Computed values

Calculations on a free-standing (111) slab of monoclinic (P21/c) Hf₀.₅Zr₀.₅O₂ with 3 cation layers (Hf and Zr in alternate planes, in-plane lattice relaxed, with areas as cut, bare) with LDA on r2SCAN+rVV10 geometries (remark: not checked against measurements) yield an E_surf (mean of both faces) of 1.41 J/m2, an E − E(bulk monoclinic P21/c) of 720.4 meV per cation and a vacuum-level difference ΔE_vac between the two sides (absolute value) of 0.00 eV.
Calculations on a free-standing (101) film of 5 cation layers cut from tetragonal (P42/nmc) ZrO2 (indexed on a 3.6 × 3.6 × 5.2 Å cell, at +1.5% biaxial strain, bare) with LDA on r2SCAN+rVV10 geometries (remark: not checked against measurements; it may have no barrier to the lower form; only metastable) yield an E_surf (mean of both faces, relative to the equally strained crystal) of 1.48 J/m2, an energy above the unstrained bulk P21/c phase of 513.4 meV per cation and a vacuum-level difference ΔE_vac between the two sides (absolute value) of 0.01 eV.